1. Al2Ru (100) (I4/mmm), d_slab = 6.3 Å: TPSS (remark: doubtful: it includes the strain energy of another functional's geometry) E_surf 2.66 J m-2